Simulation summary

- regular C-C bond with added NH near the interface of SiO2 on the polar faces of 4H-SiC (model 4), 1.1 Å deep in 4H-SiC, interface 1, Si-face (0001) 4H-SiC/SiO$_2$: DFT-r2SCAN (remark: one site in one model; the defect moves or rebonds away from this site; this method missed its lab check) N–H bond length in charge state 0 1.009 Å, harmonic N-H stretching-mode wavenumber (q = 0) 3570 cm^-1, anharmonic N–H stretching frequency, charge state 0 3423 cm^-1, harmonic N–deuterium stretch wavenumber, q = 0 2608 cm^-1, anharmonic stretch wavenumber of the N-D bond, charge 0 2529 cm^-1
- SiO$_2$ on Si$_{0.75}$Ge$_{0.25}$(001) strained to the silicon lattice, Si dangling bond (backed by two Si and one Ge, a model of the Pb1 centre) with added NH2 near the interface, d$_{int}$ = 1.0 Å (in Si$_{0.75}$Ge$_{0.25}$, from interface #1): DFT-r2SCAN (remark: one site in one model; the passivant also bonds to other atoms; its depth differs with its charge; this method missed its lab check) N–H bond length in charge state 0 1.023 Å, harmonic N-H stretching-mode wavenumber (q = 0) 3410 cm^-1, anharmonic N–H stretching frequency, charge state 0 3260 cm^-1, harmonic N–deuterium stretch wavenumber, q = 0 2492 cm^-1, anharmonic stretch wavenumber of the N-D bond, charge 0 2411 cm^-1